Task: estimate the harmonic transition-state theory on RPBE//rev-vdW-DF2 result for the dissociation of adsorbed CH3N into adsorbed CH3 and N on the Al/Sc-terminated Al3Sc(111) surface.
Answer: log10 k_f(200 °C) in s⁻¹ -5.0, log10 k_f(300 °C) in s⁻¹ -1.6, log10 k_f(400 °C) in s⁻¹ 0.8 and log10 of the backward rate constant in site⁻¹ s⁻¹ at 300 °C and unit coverages -0.1

Q: What does harmonic transition-state theory on optB88-vdW//rev-vdW-DF2 give for the reaction Ru(hfac)2* + O* → Ru(hfac)* + CF3C(O)2CHC(CF3)O* on Ru(0001) (hfac: hexafluoroacetylacetonate) (remark: the same calculation in rev-vdW-DF2 missed its lab check on barriers; close to its periodic image, so may depend on the cell's size; only an estimate, as no saddle converged)?
A: The log10 k_fwd (s⁻¹ per site, unit coverages) at 200 °C is -19.2, the log10 k_fwd (s⁻¹ per site, unit coverages) at 300 °C is -13.3, the log10 k_fwd (s⁻¹ per site, unit coverages) at 400 °C is -9.2 and the log10 of the backward rate constant in site⁻¹ s⁻¹ at 300 °C and unit coverages is 0.3.

Task: estimate the harmonic transition-state theory on rev-vdW-DF2 result for dissociation of adsorbed HCN into CH* and N* on Si-terminated C54 TiSi2(111) (remark: this method missed its lab check on barriers).
Answer: log10 k_f(200 °C) in s⁻¹ 2.8, log10 k_f(300 °C) in s⁻¹ 4.7, log10 k_f(400 °C) in s⁻¹ 6.0, log10 of the backward rate constant in site⁻¹ s⁻¹ at 300 °C and unit coverages -3.2 and log10 of the reactive sticking coefficient at 300 °C 0.0

Task: estimate the harmonic transition-state theory on r2SCAN+rVV10//rev-vdW-DF2 result for the reaction PF2* → PF* + F* on Si-terminated NiSi2(111) (remark: the same calculation in rev-vdW-DF2 missed its lab check on barriers).
Answer: log10 k_f(200 °C) in s⁻¹ 3.8, log10 k_f(300 °C) in s⁻¹ 5.3, log10 k_f(400 °C) in s⁻¹ 6.4 and log10 of the backward rate constant in site⁻¹ s⁻¹ at 300 °C and unit coverages -3.5

Task: estimate the harmonic transition-state theory on rev-vdW-DF2 result for the reaction CHCHCHCCH* → CHCHCHC* + CH* on Co/Si-terminated CoSi(100) (remark: this method missed its lab check on barriers).
Answer: log10 k_f(200 °C) in s⁻¹ 0.3, log10 k_f(300 °C) in s⁻¹ 2.6, log10 k_f(400 °C) in s⁻¹ 4.3 and log10 of the backward rate constant in site⁻¹ s⁻¹ at 300 °C and unit coverages 1.3

Q: What does harmonic transition-state theory on r2SCAN+rVV10//rev-vdW-DF2 give for the reaction Mo((CH3)3CN)2(N(CH3)2)2* + H* → Mo((CH3)3CN)2(N(CH3)2)* + HN(CH3)2* on Mo(321) (remark: the same calculation in rev-vdW-DF2 missed its lab check on barriers; only an estimate, as no saddle converged)?
A: The log10 k_fwd (s⁻¹ per site, unit coverages) at 200 °C is -2.5, the log10 k_fwd (s⁻¹ per site, unit coverages) at 300 °C is 0.0, the log10 k_fwd (s⁻¹ per site, unit coverages) at 400 °C is 1.8 and the log10 of the backward rate constant in site⁻¹ s⁻¹ at 300 °C and unit coverages is -11.3.

Q: What does harmonic transition-state theory on RPBE//rev-vdW-DF2 give for splitting of chemisorbed SiClF into adsorbed SiCl and a fluorine adatom on Si-terminated NbSi2(10-12) (remark: the surface itself rearranges)?
A: The log10 k_f(200 °C) in s⁻¹ is 5.8, the log10 k_f(300 °C) in s⁻¹ is 6.9, the log10 k_f(400 °C) in s⁻¹ is 7.7 and the log10 of the backward rate constant in site⁻¹ s⁻¹ at 300 °C and unit coverages is 5.4.

Task: estimate the harmonic transition-state theory on rev-vdW-DF2 result for the reaction AlH2(EtCp)* → AlH(EtCp)* + H* on Al/Co-terminated CoAl(110) (remark: this method missed its lab check on barriers).
Answer: log10 k_f(200 °C) in s⁻¹ 12.9, log10 k_f(300 °C) in s⁻¹ 12.9, log10 k_f(400 °C) in s⁻¹ 13.0, log10 of the backward rate constant in site⁻¹ s⁻¹ at 300 °C and unit coverages 12.5 and log10 of the reactive sticking coefficient at 300 °C 0.0

Task: estimate the harmonic transition-state theory on r2SCAN+rVV10//rev-vdW-DF2 result for the reaction Pt(MeCp)(CH3)3* → Pt(CH3)3* + (MeCp)* on Pt(111) (remark: the same calculation in rev-vdW-DF2 missed its lab check on barriers).
Answer: log10 k_f(200 °C) in s⁻¹ 8.6, log10 k_f(300 °C) in s⁻¹ 9.3, log10 k_f(400 °C) in s⁻¹ 9.8, log10 of the backward rate constant in site⁻¹ s⁻¹ at 300 °C and unit coverages -12.7 and log10 of the reactive sticking coefficient at 300 °C 0.0

Q: What does harmonic transition-state theory on rev-vdW-DF2 give for the elementary step MoOBr4* → MoOBr3* + Br* on β-Mo2N(001) (Mo/N termination) (remark: this method missed its lab check on barriers)?
A: The log10 k_f(200 °C) in s⁻¹ is 12.4, the log10 k_f(300 °C) in s⁻¹ is 12.4, the log10 k_f(400 °C) in s⁻¹ is 12.4, the log10 of the backward rate constant in site⁻¹ s⁻¹ at 300 °C and unit coverages is 1.8 and the log10 of the reactive sticking coefficient at 300 °C is 0.0.

Task: estimate the harmonic transition-state theory on RPBE//rev-vdW-DF2 result for cleavage of bromine from surface-bound SiHBr, with SiH and Br both staying adsorbed, on tetragonal WSi2(112) terminated by silicon (remark: the surface itself rearranges).
Answer: log10 k_f(200 °C) in s⁻¹ 10.7, log10 k_f(300 °C) in s⁻¹ 11.0 and log10 k_f(400 °C) in s⁻¹ 11.2

Q: What does harmonic transition-state theory on r2SCAN+rVV10//rev-vdW-DF2 give for the elementary step *SiI2OC(CH3)(CHC(CH3)(O)) → *acac + *SiI2 over PtSi(011) (Si-terminated, cell with b < a < c) (acac: acetylacetonate) (remark: the same calculation in rev-vdW-DF2 missed its lab check on barriers; a much lower path may exist)?
A: The log10 k_f(200 °C) in s⁻¹ is -6.0, the log10 k_f(300 °C) in s⁻¹ is -2.4, the log10 k_f(400 °C) in s⁻¹ is 0.0 and the log10 of the backward rate constant in site⁻¹ s⁻¹ at 300 °C and unit coverages is 3.4.

Task: estimate the harmonic transition-state theory on optB88-vdW//rev-vdW-DF2 result for the reaction SiH2I2* → SiH2I* + I* on Ni-terminated δ-Ni2Si(100) (axes b < a < c) (remark: the same calculation in rev-vdW-DF2 missed its lab check on barriers; an adsorbate has partly split; it probably has a faster way to split).
Answer: log10 k_f(200 °C) in s⁻¹ 9.6, log10 k_f(300 °C) in s⁻¹ 10.1 and log10 k_f(400 °C) in s⁻¹ 10.4

Task: estimate the harmonic transition-state theory on rev-vdW-DF2 result for the reaction Ir(cyclo[CCHCHCHCH])(CH2CHCHCH2)* → Ir(CH2CHCHCH2)* + cyclo[CCHCHCHCH]* on Ir(111) (remark: this method missed its lab check on barriers; the saddle has no imaginary mode on a rigid slab).
Answer: log10 k_f(200 °C) in s⁻¹ 1.1, log10 k_f(300 °C) in s⁻¹ 3.3, log10 k_f(400 °C) in s⁻¹ 4.8 and log10 of the backward rate constant in site⁻¹ s⁻¹ at 300 °C and unit coverages 8.8

Q: What does harmonic transition-state theory on RPBE//rev-vdW-DF2 give for the TaN(10-11) surface reaction NHNH* → NHN* + H* (ε phase, N-terminated slab)?
A: The log10 k_f(200 °C) in s⁻¹ is 1.2, the log10 k_f(300 °C) in s⁻¹ is 3.3, the log10 k_f(400 °C) in s⁻¹ is 4.8, the log10 of the backward rate constant in site⁻¹ s⁻¹ at 300 °C and unit coverages is 0.0 and the log10 of the reactive sticking coefficient at 300 °C is 0.0.

Task: estimate the harmonic transition-state theory on r2SCAN+rVV10//rev-vdW-DF2 result for the reaction cyclo[CH(Si)CHCHCHCH]* → (Cp)* + Si* on Si-terminated hexagonal MoSi2(10-11) (remark: the same calculation in rev-vdW-DF2 missed its lab check on barriers).
Answer: log10 k_f(200 °C) in s⁻¹ -0.1, log10 k_f(300 °C) in s⁻¹ 2.4, log10 k_f(400 °C) in s⁻¹ 4.2 and log10 of the backward rate constant in site⁻¹ s⁻¹ at 300 °C and unit coverages 6.8

Q: What does harmonic transition-state theory on optB88-vdW//rev-vdW-DF2 give for the dissociation of adsorbed Ti(CH3)(NH3)Cl3 into adsorbed Ti(CH3)(NH2)Cl3 and H on the N/Ti-terminated TiN(100) surface (remark: the same calculation in rev-vdW-DF2 missed its lab check on barriers)?
A: The log10 k_f(200 °C) in s⁻¹ is -1.4, the log10 k_f(300 °C) in s⁻¹ is 1.0, the log10 k_f(400 °C) in s⁻¹ is 2.7 and the log10 of the backward rate constant in site⁻¹ s⁻¹ at 300 °C and unit coverages is 3.4.

Task: estimate the harmonic transition-state theory on RPBE//rev-vdW-DF2 result for the dissociation step Al(CH3)(a) → Al(a) + CH3(a) on rhodium (211).
Answer: log10 k_f(200 °C) in s⁻¹ 6.1, log10 k_f(300 °C) in s⁻¹ 7.1, log10 k_f(400 °C) in s⁻¹ 7.8 and log10 of the backward rate constant in site⁻¹ s⁻¹ at 300 °C and unit coverages 9.4

Task: estimate the harmonic transition-state theory on rev-vdW-DF2 result for the reaction Ru(CH3NC(CH3)NCH2)(Me-amd)* → Ru(Me-amd)* + CH3NC(CH3)NCH2* on Ru/Si-terminated CsCl-type RuSi(110) (Me-amd: N,N'-dimethylacetamidinate) (remark: this method missed its lab check on barriers; no saddle, and the path may rise further).
Answer: log10 k_f(200 °C) in s⁻¹ 2.4, log10 k_f(300 °C) in s⁻¹ 4.2, log10 k_f(400 °C) in s⁻¹ 5.4 and log10 of the backward rate constant in site⁻¹ s⁻¹ at 300 °C and unit coverages 7.0

Task: estimate the harmonic transition-state theory on RPBE//rev-vdW-DF2 result for TiHI3(ads) → TiI3(ads) + H(ads) on Al-terminated γ-TiAl(110).
Answer: log10 k_f(200 °C) in s⁻¹ 10.3, log10 k_f(300 °C) in s⁻¹ 10.8, log10 k_f(400 °C) in s⁻¹ 11.1 and log10 of the backward rate constant in site⁻¹ s⁻¹ at 300 °C and unit coverages 10.0

Q: What does harmonic transition-state theory on optB88-vdW//rev-vdW-DF2 give for splitting of chemisorbed MoO2Br into adsorbed MoOBr and an oxygen adatom on Si-terminated Mo3Si(110) (remark: the same calculation in rev-vdW-DF2 missed its lab check on barriers)?
A: The log10 k_f(200 °C) in s⁻¹ is 5.1, the log10 k_f(300 °C) in s⁻¹ is 6.5, the log10 k_f(400 °C) in s⁻¹ is 7.5 and the log10 of the backward rate constant in site⁻¹ s⁻¹ at 300 °C and unit coverages is 7.4.

Task: estimate the harmonic transition-state theory on optB88-vdW//rev-vdW-DF2 result for the reaction Al(CH3)2ClI* → Al(CH3)2Cl* + I* on Al-terminated θ-CuAl2(001) (remark: the same calculation in rev-vdW-DF2 missed its lab check on barriers; the saddle has no imaginary mode on a rigid slab).
Answer: log10 k_f(200 °C) in s⁻¹ 10.4, log10 k_f(300 °C) in s⁻¹ 10.6, log10 k_f(400 °C) in s⁻¹ 10.7 and log10 of the backward rate constant in site⁻¹ s⁻¹ at 300 °C and unit coverages 9.8

Task: estimate the harmonic transition-state theory on rev-vdW-DF2 result for the reaction SiCl3I* → SiCl2I* + Cl* on Si-terminated HfSi(210) (axes b < c < a) (remark: this method missed its lab check on barriers; an adsorbate has partly split; it probably has a faster way to split; no saddle was found on the path).
Answer: log10 k_f(200 °C) in s⁻¹ 12.9, log10 k_f(300 °C) in s⁻¹ 13.1 and log10 k_f(400 °C) in s⁻¹ 13.1

Q: What does harmonic transition-state theory on optB88-vdW//rev-vdW-DF2 give for the surface reaction SiHCH3* → SiCH3* + H* on the Si-terminated IrSi(011) surface (axes b < a < c) (remark: the same calculation in rev-vdW-DF2 missed its lab check on barriers; the saddle has no imaginary mode on a rigid slab)?
A: The log10 k_f(200 °C) in s⁻¹ is 7.4, the log10 k_f(300 °C) in s⁻¹ is 8.3, the log10 k_f(400 °C) in s⁻¹ is 9.0 and the log10 of the backward rate constant in site⁻¹ s⁻¹ at 300 °C and unit coverages is 8.7.